crystal, space group, case, functional, remark, result
Cs3AuGe4, Pmmn, "(100) surface, 10.7 Å film", SevenNet-0 (machine-learned potential), -, surface energy 0.11 J/m²
(100)-oriented BaIrPdIn₂ surface, P4/nmm, 4.7 Å thick, LDA, -, work function 2.60 eV
(100)-oriented ordered Cd₀.₂Hg₀.₄Zn₀.₄Te surface, I-4m2, 4.5 Å thick, HISS, -, ionization potential 5.76 eV
(110)-oriented ordered Sr₀.₅Ca₀.₅Ag surface, P4/mmm, 5.3 Å thick, HLE17, -, work function 2.57 eV
CoPt2, I41/amd, "(001) surface, 22.9 Å film", HSE06, -, density of states within about 0.2 eV of the Fermi level 0.424 states/eV per atom; spin polarisation near the Fermi level -12.28 %; largest spin moment on one atom 2.678 μB
Mg3ZnO4, C2/m, "neutral O vacancy (site 2 of 4), 32-atom cell", HSE06, -, calculated widest gap near the Fermi level 3.100 eV; calculated gap between filled and empty levels 3.100 eV
SrS3, Aea2, -, SevenNet-0 (machine-learned potential), doubtful: it relaxed to a cell whose proportions differ from the given one's by over 8%, volume 26.2 Å³ per atom
CrCo₂GaC, P4/mmm, "neutral antisite Ga on the Co sublattice, 30-atom supercell", HSE06, "doubtful: the cells may be in different spin or electronic states, so their differences needn't come from the stated change", density of states within about 0.4 eV of the Fermi level 0.270 states/eV per atom; spin polarisation near the Fermi level -21.12 %; net spin moment of the cell 25.98 μB
(001)-oriented ZrS₂ surface, Fd-3m, 12.9 Å thick, LDA, -, electron affinity 5.62 eV
BiInO3, R3c, "Ge substituting for Bi, 1 in 8", AM05, -, net spin moment of the cell 0.998 μB; largest spin moment on one atom 0.331 μB
Sr₃MoO₆, R-3, "neutral vacant O site (site 1 of 2), 40-atom supercell", RS-DDH, -, calculated gap between filled and empty levels 2.356 eV; net spin moment of the cell 2 μB; largest spin moment on one atom 0.585 μB
Sc2Ir3Zn, P-3m1, "(10-10) surface, 11.5 Å film", BLYP, -, density of states within about 0.2 eV of the Fermi level 0.528 states/eV per atom